TiZr2HfO8 (No. 82), neutral copper at an interstitial site, periodic cell with 24 atoms by PBE -> net spin moment of the cell 1 μB, largest spin moment on one atom 0.317 μB
SiGe11 (No. 156), thallium substituting for silicon, 1 in every 4 substituted by PBEsol (remark: doubtful) -> net spin moment of the cell 0.000 μB, largest spin moment on one atom 0.000 μB
SnSiC2 (No. 156), bismuth substituting for tin (site 1 of 3), 1 in every 9 substituted by LDA (remark: doubtful) -> net spin moment of the cell 0.007 μB, largest spin moment on one atom 0.001 μB
3R-zinc thioindate, neutral missing zinc atom, periodic cell with 28 atoms by RPBE+D3 -> net spin moment of the cell 2 μB, largest spin moment on one atom 0.348 μB